DFT results

Task: estimate the r²SCAN+rVV10 result for a surface Ti atom (bonded to 4 O, and to 2 O of the adsorbate; 1.4 Å below the adsorbate-free surface's top heavy atom) beside the adsorbed product of the step OH* + H2O2 → OOH* + H2O on hydroxylated anatase TiO2(001), with 4.7 terminal OH per nm² (coverage 0.78 per nm²) (remark: the real surface's full reconstruction is left out; the product may have lower forms).
Answer: min. Ti-O bond distance 1.77 Å, longest Ti–O bond length 2.04 Å, distance from Ti to the nearest O atom of the adsorbate 1.88 Å and longest Ti–O(ads) bond length 2.08 Å